Simulation summary

orthorhombic NbTi3Ge4 (space group Pmmm, no. 47), under +1.5% shear between [100] and [001] / PBEsol / DOS near E_F (about ±0.2 eV) 0.584 states/eV per atom / E_strained − E_unstrained 1.799 meV/atom / shearing stress (τ) 2.422 GPa
PdNi3Ge4 (space group Pm), -1.6% biaxial strain in the (010) plane / PBEsol / DOS near E_F (about ±0.2 eV) 0.286 states/eV per atom / E_strained − E_unstrained 3.300 meV/atom / average in-plane normal stress (+ tensile, − compressive) -2.449 GPa
hexagonal SnGe3 (space group P63mc, no. 186), +1.5% [0001] uniaxial strain / SCAN / DOS near E_F (about ±0.2 eV) 0.050 states/eV per atom
rhombohedral PtNiTe2 (space group R3m, no. 160), (0001) plane strained biaxially by +1.5% / r2SCAN+rVV10 / DOS near E_F (about ±0.2 eV) 0.501 states/eV per atom / average Fermi velocity 7.205 10⁵ m/s
211 MAX phase Nb2AlC / PBEsol / DOS near E_F (about ±0.2 eV) 0.406 states/eV per atom
hexagonal TiZrC2 (space group P63mc, no. 186) / r²SCAN (remark: doubtful) / DOS near E_F (about ±0.2 eV) 0.060 states/eV per atom
tetragonal MnCoPt3Ni3 (space group P-4m2, no. 115) / PBEsol / DOS near E_F (about ±0.2 eV) 1.320 states/eV per atom / spin polarization P close to the Fermi level -48.40 % / highest spin magnetic moment among all atomic sites 3.060 μB
L12 PtCu3 / PBE / DOS near E_F (about ±0.2 eV) 0.444 states/eV per atom / isotropically averaged Drude plasma energy 6.508 eV / (ρλ)_avg over directions 9.016 10⁻¹⁶ Ω m²
Hf2ZrTiSi4 (space group Pm), -1.6% biaxial strain in the (010) plane / PBE / DOS near E_F (about ±0.2 eV) 0.244 states/eV per atom / E_strained − E_unstrained 7.790 meV/atom / average in-plane normal stress (+ tensile, − compressive) -4.754 GPa
orthorhombic PtNiSi2 (space group Pmn21, no. 31), +1.5% [010] uniaxial strain / PBEsol / DOS near E_F (about ±0.2 eV) 0.276 states/eV per atom / E_strained − E_unstrained 1.925 meV/atom / longitudinal stress in uniaxial tension (+) or compression (−) 2.856 GPa
rhombohedral Hf4ZrCN4 (space group R3m, no. 160), (0001) plane strained biaxially by -1% / PBE / DOS near E_F (about ±0.2 eV) 0.306 states/eV per atom / E_strained − E_unstrained 3.628 meV/atom / average in-plane normal stress (+ tensile, − compressive) -4.790 GPa
hexagonal LaRu3SiSb (space group P-6m2, no. 187), +0.8% [1-100] uniaxial strain / PBEsol / DOS near E_F (about ±0.2 eV) 0.812 states/eV per atom / E_strained − E_unstrained 0.530 meV/atom / longitudinal stress in uniaxial tension (+) or compression (−) 1.297 GPa
monoclinic Ag3Cu3In2 (space group Pm, no. 6) / PW91 / DOS near E_F (about ±0.2 eV) 0.302 states/eV per atom
hexagonal cobalt(II) selenide (CoSe) (space group P63/mmc, no. 194), +1.5% [0001] uniaxial strain / r²SCAN / DOS near E_F (about ±0.2 eV) 0.793 states/eV per atom
RuCoB2 (space group P21/m), on the lattice of FeCoB2 / PBE / DOS near E_F (about ±0.2 eV) 0.714 states/eV per atom
rammelsbergite (nickel diarsenide) / r²SCAN / DOS near E_F (about ±0.2 eV) 0.390 states/eV per atom